First-principles data

crystal	symmetry	functional	result
Mg₃WO₆	R3, rhombohedral	HSE06	computed least direct gap 5.11 eV; density 5.58 g/cm³; energy above competing phases 18 meV/atom
ZrPdSn	F4̄3m, cubic	HSE06	computed least direct gap 1.45 eV; computed band gap with spin-orbit coupling 0.63 eV
V3MoO6	R3	r2SCANh	computed least direct gap 1.21 eV; density 5.52 g/cm³; energy above competing phases 18 meV/atom
MgTiN₂	I4₁/amd, tetragonal	HSE06	computed least direct gap 0.75 eV